Computed values

| crystal | case | method | remark | result |
|---|---|---|---|---|
| a-In–Ga–Zn–O with cation ratio In:Ga:Zn = 2:1:3 | Zn atom (bonded to 4 O at 1.93 to 2.08 Å), quenched sample no. 7, free of defects | r²SCAN | such values missed their lab check; a learned potential made the glass | quadrupole coupling C_Q of ⁶⁷Zn 25.0 MHz; field-gradient asymmetry η 0.43 |
| amorphous In-Ga-Zn oxide (In:Ga:Zn = 1:1:4) | Zn atom (bonded to 4 O; 3.87 Å from the defect) at an O vacancy holding one H (charge -1; as H on metal; the missing O was bonded to 1 In and 3 Zn; nearest metals Zn at 1.7 Å, Zn at 1.9 Å, Zn at 2.0 Å, In at 2.4 Å and Zn at 3.6 Å) | r²SCAN | such values missed their lab check; a learned potential made the glass; it may ionize in a larger cell; metals trap two of the electrons, and in HSE06 such forms are almost never as stable as charge +1; includes a lasting rearrangement of the glass | quadrupole coupling C_Q of ⁶⁷Zn -24.8 MHz; field-gradient asymmetry η 0.57 |
| amorphous In-Ga-Zn oxide (In:Ga:Zn = 1:1:2) | Zn atom (bonded to 5 O; 2.00 Å from the defect) at an O vacancy with one H 4.3 Å away (charge -1; as H on metal; the missing O was bonded to 2 In and 2 Zn; the metals nearest to the vacant site are In at 1.7 Å, Zn at 1.9 Å, Zn at 2.0 Å, Zn at 2.6 Å and Zn at 3.3 Å) | HSE06 on r2SCAN geometries | such values missed their lab check; a learned potential made the glass; it may ionize in a larger cell; metals trap two of the electrons, and in HSE06 such forms are almost never as stable as charge +1; includes a lasting rearrangement of the glass | quadrupole coupling C_Q of ⁶⁷Zn -15.2 MHz |
| non-crystalline InGaZnO4 | Zn atom (bonded to 5 O; to 4 O without the defect; 3.82 Å from the defect) at an O vacancy holding one H (charge -1; as H on metal; the missing O was bonded to 2 In and 2 Zn; nearest metals Zn at 1.8 Å, Zn at 2.0 Å, In at 2.1 Å, In at 2.6 Å and Zn at 3.8 Å) | HSE06 on r2SCAN geometries | such values missed their lab check; a learned potential made the glass; it may ionize in a larger cell; metals trap two of the electrons, and in HSE06 such forms are almost never as stable as charge +1 | quadrupole coupling C_Q of ⁶⁷Zn -14.2 MHz |
| gallium zinc oxide (amorphous, 1 Ga per 2 Zn) | Zn atom (bonded to 4 O; 3.74 Å from the defect) at an O vacancy (charge 0; the missing O was bonded to 3 Ga; nearest metals Ga at 1.4 Å, Ga at 1.7 Å, Ga at 2.4 Å, Zn at 3.4 Å and Zn at 3.7 Å) | HSE06 on r2SCAN geometries | such values missed their lab check; a learned potential made the glass; includes a lasting rearrangement of the glass | quadrupole coupling C_Q of ⁶⁷Zn 11.6 MHz |
| gallium zinc oxide (amorphous, 2 Ga per 1 Zn) | Zn atom (bonded to 4 O; 3.51 Å from the defect) at an O vacancy holding two H (charge +2; as one H on metal and a hydroxyl; the missing O was bonded to 2 Ga and 2 Zn; nearest metals Ga at 1.7 Å, Ga at 2.3 Å, Zn at 2.4 Å, Zn at 2.5 Å and Ga at 3.5 Å) | r²SCAN | such values missed their lab check; a learned potential made the glass | quadrupole coupling C_Q of ⁶⁷Zn -12.1 MHz; field-gradient asymmetry η 0.58 |
| amorphous Ga-Zn oxide (Ga:Zn = 1:5) | Zn atom (bonded to 4 O at 1.91 to 2.12 Å), defect-free, quenched sample 4 | HSE06 on r2SCAN geometries | such values missed their lab check; a learned potential made the glass | quadrupole coupling C_Q of ⁶⁷Zn 23.5 MHz |
| amorphous In-Ga-Zn oxide (In:Ga:Zn = 1:4:1) | Zn atom (bonded to 5 O; 3.92 Å from the defect) at an O vacancy holding two H (charge 0; as two H on metals; the missing O was bonded to 3 Ga and 1 Zn; nearest metals Ga at 1.7 Å, Ga at 2.0 Å, Ga at 2.4 Å, Zn at 2.7 Å and Ga at 3.5 Å) | HSE06 on r2SCAN geometries | such values missed their lab check; a learned potential made the glass; the sign means little, as η is near 1 | quadrupole coupling C_Q of ⁶⁷Zn -16.9 MHz |